Simulation summary

GGA-PBEsol run on LiAg2PSe4 (space group No. 82), at the lattice parameters of LiAg2SbSe4 finished: calculated smallest direct gap = 0.869 eV
GGA-PBEsol run on Ti2Al3Ir3 (space group No. 166) finished: elastic constant C33 = 370.4 GPa, elastic constant C44 = 87.75 GPa, Poisson's ratio (Hill average) = 0.252, longitudinal speed of sound in a polycrystal = 5.648 km/s, transverse speed of sound in a polycrystal = 3.250 km/s, elastic Debye temperature = 439.6 K
PBEsol+DMFT run on Co2AuCu2In (space group No. 156), external pressure of 16 GPa finished: largest lasting moment of a d shell in the paramagnet = 0.538 μB, largest instantaneous moment of a d shell = 1.455 μB, mass enhancement of the quasiparticles = 1.941
r²SCAN run on SrPbF6 (space group R-3) finished: formation energy = -2.92 eV per atom
sX-LDA run on RbKLiP (space group No. 186) finished: calculated smallest direct gap = 0.325 eV
vdW-DF3-opt2 run on Ba2CdSeO6 (space group Fm-3m) finished: bulk modulus = 121 GPa
PET-OMAD-S (machine-learned potential) run on Na2Mg2AsP (space group No. 115) finished: lowest optical phonon at the zone centre (negative if imaginary) = 117.3 cm⁻¹
GGA-PBEsol run on LuSc5Se4P4 (space group P-1) finished: volume = 21.6 Å³ per atom
r²SCAN run on TaP (space group I41md), +3% biaxial strain in the (100) plane, other dimensions held finished: mean distance to the nearest neighbour = 2.576 Å, shortest distance from P to its first shell of neighbours = 2.572 Å, longest distance from P to its first shell of neighbours = 2.591 Å
DFT-LDA run on PbTi2HfO6 (space group No. 225), external pressure of 8 GPa (remark: doubtful) finished: net magnetic moment = 0.00 μB per atom
r²SCAN run on TaNbVWTe8 (space group No. 8), (100) biaxial strain, ε = +4.5% finished: density of states within about 0.4 eV of the Fermi level = 0.477 states/eV per atom, spin polarisation near the Fermi level = 2.30 %, largest spin moment on one atom = 1.886 μB
HSE06@PBE run on Zn4S2SeTe (space group No. 156) finished: calculated band gap = 1.11 eV